PBEsol on r2SCAN+rVV10 geometries gives Y substituting for Hf paired with an O vacancy at the 180° domain wall on (100) in polar orthorhombic (Pca2₁) Hf0.5Zr0.5O2 (tetragonal displacement pattern reversed, zero shift between polar layers, layered cation ordering alternating along the c axis, defect pair with q = +1 at (0, 0, 0) and (0.25, -0.25, -0.25) in nonpolar parent coordinates, O site of coordination number 3, areal pair density 1/(51 Å²) on the wall) (remark: not checked against measurements; the defect changes its form as the wall passes; uncorrected for its images' field, which can attract the wall) a defect energy offset between the two domains, magnitude of 0.138 eV. LDA on r2SCAN+rVV10 geometries predicts that a vacancy of O at the 180° domain wall on (100) in polar orthorhombic (Pca21) HfO2 (with the tetragonal pattern kept and the polar layers in register, charge +2, defect at (0.25, 0.75, 0.25) of the non-polar parent's cell, 3-fold O site, one defect per 51 Å² of wall) (remark: not checked against measurements; the defect changes its form as the wall passes; uncorrected for its images' field, which can attract the wall) has a defect energy offset between the two domains, magnitude of 0.006 eV. r2SCAN on r2SCAN+rVV10 geometries gives a vacancy of O at the 180° domain wall on (100) in polar orthorhombic (Pca21) Hf0.5Zr0.5O2 (with the tetragonal pattern reversed and the polar layers in register, cations ordered in planes that alternate along c, charge 0, defect at (0.25, 0.75, 0.25) of the non-polar parent's cell, 3-fold O site, one defect per 51 Å² of wall) (remark: not checked against measurements; the two domains differ here, though by symmetry they shouldn't) a defect energy offset between the two domains, magnitude of 0.040 eV. r2SCAN+rVV10 predicts that N_O at the 180° domain wall on (010) in polar orthorhombic Hf0.5Zr0.5O2 (space group Pca2_1) (tetragonal pattern preserved, polar layers aligned, layered cation ordering along c, charge state -1, defect at (0.25, 0.75, 0.25) in the nonpolar parent cell, 3-fold coordinated O site, one defect per 53 Å² of wall area) (remark: not checked against measurements; uncorrected for its images' field, which can attract the wall) has a defect energy offset between the two domains, magnitude of 0.032 eV. PBEsol on r2SCAN+rVV10 geometries gives Al in place of Hf paired with a vacancy of O at the 180° domain wall on (100) in polar orthorhombic (Pca21) HfO2 (with the tetragonal pattern kept and the polar layers in register, charge +1, defect at (0, 0, 0) and (0.25, -0.25, 0.25) of the non-polar parent's cell, 3-fold O site, one defect per 51 Å² of wall) (remark: not checked against measurements; uncorrected for its images' field, which can attract the wall) a defect energy offset between the two domains, magnitude of 0.636 eV. r2SCAN+rVV10 gives La_Al at the 180° (10-10) domain wall in wurtzite AlN (inversion boundary IDB* with zigzag structure, defect with q = 0, periodic wall area 93 Å² per defect) (remark: not checked against measurements) a defect energy offset between the two domains, magnitude of 0.000 eV. PBEsol on r2SCAN+rVV10 geometries gives Al_Hf at the 180° domain wall on (010) in polar orthorhombic Hf0.5Zr0.5O2 (space group Pca2_1) (with the tetragonal pattern kept and the polar layers in register, cations ordered in planes that alternate along c, at +1% biaxial strain across the polar axis, charge -1, defect at (0, 0, 0) of the non-polar parent's cell, one defect per 53 Å² of wall) (remark: not checked against measurements; uncorrected for its images' field, which can attract the wall) a defect energy offset between the two domains, magnitude of 0.000 eV. HSE06 on r2SCAN+rVV10 geometries gives Si_Hf at the 180° domain wall on (100) in polar orthorhombic HfO2 (space group Pca2_1) (same tetragonal distortion in both domains, no polar-layer offset, q = 0, defect at nonpolar parent coordinates (0, 0, 0), 51 Å² of DW per defect) (remark: not checked against measurements) a defect energy offset between the two domains, magnitude of 0.006 eV. r2SCAN+rVV10 gives Gd in place of Hf paired with a vacancy of O at the 180° domain wall on (010) in polar orthorhombic (Pca21) HfO2 (with the tetragonal pattern reversed and the polar layers in register, which is locally Pbca, charge +1, defect at (0, 0, 0) and (0.25, -0.25, -0.25) of the non-polar parent's cell, 3-fold O site, one defect per 53 Å² of wall) (remark: not checked against measurements; the defect partly reverses its neighbours; the defect changes its form as the wall passes; the defect's form is only metastable; uncorrected for its images' field, which can attract the wall) a defect energy offset between the two domains, magnitude of 0.242 eV. HSE06 on r2SCAN+rVV10 geometries gives La_Hf at the 180° domain wall on (010) in polar orthorhombic Hf0.5Zr0.5O2 (space group Pca2_1) (with the tetragonal pattern kept and the polar layers in register, cations ordered in planes that alternate along c, at -2% biaxial strain across the polar axis, charge -1, defect at (0, 0, 0) of the non-polar parent's cell, one defect per 53 Å² of wall) (remark: not checked against measurements; the periodic cell distorts the wall's potential step; uncorrected for its images' field, which can attract the wall) a defect energy offset between the two domains, magnitude of 0.019 eV. LDA on r2SCAN+rVV10 geometries predicts that As in place of N at the 180° domain wall on (10-10) in wurtzite AlN (the zigzag inversion boundary IDB*, charge 0, one defect per 185 Å² of wall) (remark: not checked against measurements) has a defect energy offset between the two domains, magnitude of 0.000 eV. r2SCAN on r2SCAN+rVV10 geometries predicts that Ti_Hf at the 180° domain wall on (100) in polar orthorhombic HfO2 (space group Pca2_1) (same tetragonal distortion in both domains, no polar-layer offset, q = 0, defect at nonpolar parent coordinates (0, 0, 0), 51 Å² of DW per defect) (remark: not checked against measurements) has a defect energy offset between the two domains, magnitude of 0.002 eV.